Computed values

Task: estimate the rVV10 result for a Mn substitutional on vanadium (Mn_V) in vanadium ditelluride (P-3m1, no. 164) (1 out of 9).
Answer: density of electronic states g(E) within roughly 0.4 eV on either side of the Fermi level 0.732 states/eV per atom, spin polarization near the Fermi level 46.63 %, net spin magnetization integrated over the cell 12.7 μB and largest local spin magnetic moment μ_spin 3.064 μB

Task: estimate the WC result for an Ag substitutional on Zn (Ag_Zn) (next to 1 Ca, 1 Pd and 12 Zn) in Zn11PdCa (P-1, no. 2) (1 out of 22).
Answer: density of electronic states g(E) within roughly 0.4 eV on either side of the Fermi level 0.328 states/eV per atom